DFT results

Sc-site Mn at the commensurate Al3Sc(111)/TiN(111) heterointerface, Ti-terminated on the TiN side, 0.87 nm² of interface per solute atom, surface cell ratio 1:4, relative rotation 0°, residual TiN strain -3.4% / -3.4% by r²SCAN (remark: not checked against measurements; an idealized interface, with no sites tried inside the TiN) → minimum segregation energy over all sites, relative to a substitutional site in bulk Al3Sc (negative if bound) -0.88 eV
Cl substituting for Al at the coincidence interface of Al3Sc(111) with N-terminated wurtzite AlN(000-1), substituting on the most open Al site, one solute atom per 1.16 nm², matched at 4:13 surface cells, rotated by 13.9°, AlN strained by 3.2% and 3.2% by r²SCAN (remark: not checked against measurements; an idealized interface, with no sites tried inside the AlN; the solute relaxes over 1 Å off that site) → energy of the segregated solute minus that of the solute on a substitutional site in bulk Al3Sc -2.29 eV
W in place of Sc at the Al3Sc(111)/2L graphene coincidence interface, solute coverage of one atom per 0.87 nm², surface unit cells matched 3:16, relative rotation 30°, 1.8% and 1.8% strain on graphene by RPBE+D4 (remark: not checked against measurements; an idealized interface, with no sites tried inside the graphene) → minimum segregation energy over all sites, relative to a substitutional site in bulk Al3Sc (negative if bound) -0.85 eV
substitutional Mn on the Sc site at the Al3Sc(111)/Ti(0001) coincidence interface, one impurity atom per 0.87 nm², near-coincidence match of 1:4 surface cells, in-plane rotation 0°, misfit accommodated by straining the titanium -1.6% and -1.6% by r²SCAN (remark: not checked against measurements; an idealized interface, with no sites tried inside the Ti) → minimum segregation energy over all sites, relative to a substitutional site in bulk Al3Sc (negative if bound) -0.91 eV
Co on the Sc sublattice at the Σ5 (310)[001] symmetric tilt GB of Cu3Au-type Al3Sc, segregation site: most open Sc, boundary area per solute atom = 1.06 nm² by r²SCAN (remark: not checked against measurements; the solute relaxes over 1 Å off that site) → energy of the segregated solute minus that of the solute on a substitutional site in bulk Al3Sc -0.13 eV
Cu substituting for Sc at the coincidence interface of Al3Sc(111) with Ru(0001), substituting on the most compressed Sc site, one solute atom per 0.87 nm², matched at 3:13 surface cells, rotated by 16.1°, Ru strained by 2.7% and 2.7% by r²SCAN (remark: not checked against measurements; an idealized interface, with no sites tried inside the Ru) → energy of the segregated solute minus that of the solute on a substitutional site in bulk Al3Sc -0.94 eV